Simulation summary

At the ωB97M-V//ωB97X-D3(BJ) level, gaseous RuF(CO) (name: carbonylfluororuthenium) shows a contribution of ruthenium 4d atomic orbitals to the molecular orbital holding the excess electron in the relaxed anion of 100 % and an RMS radius of the excess-electron orbital in the relaxed anion of 1.1 Å.
At the rev-vdW-DF2//r²SCAN+rVV10 level, the reaction H* + H* → H2(g) (recombinative desorption) at neighbouring atoms of two dimers in one row (Si-H and Si-H) on otherwise clean silicon (001)-2×1 surface with one arsenic atom just beneath the site (surface supercell of 2.36 nm²) (remark: r2SCAN+rVV10 missed its lab check on barriers; a bare dimer is flat rather than buckled in some state; its electronic state is in doubt; the path was followed in a higher electronic state) shows an E_act of 2.30 eV and a ΔE‡_rev (adsorbed products) of 0.04 eV.
According to r²SCAN+rVV10, Zn/Ta co-substituted wurtzite GaN with cation-site fractions of 16.7% Zn and 8.33% Ta (zero pressure, one Ga36Zn8Ta4N48 SQS) (remark: not checked against measurements) has a k_t² of 2.2 %.
At the scalar-relativistic r²SCAN level, an isolated pair of neutral Mo and Bi atoms (lowest electronic state found, classical scattering by the repulsive part of the potential, Mo striking Bi at rest, by laboratory energy) (remark: not checked against measurements) shows a Sn at 146 eV of 373 eV Å², a Sn at 438 eV of 707 eV Å², a Sn at 1459 eV of 1330 eV Å² and a Sn at 4377 eV of 2230 eV Å².